DFT results

crystal, system, theory, remark, C_Q(¹⁷O) [MHz]
InGaZnO4 in the amorphous phase, "O atom (bonded to 2 In, 1 Ga and 1 Zn; 2.96 Å from the defect) at an O vacancy (charge +2; the missing O was bonded to 3 In and 1 Ga; nearest metals Ga at 2.2 Å, In at 2.2 Å, In at 2.3 Å, In at 2.6 Å and Ga at 3.4 Å)", HSE06 on r2SCAN geometries, such values missed their lab check; a learned potential made the glass, 1.33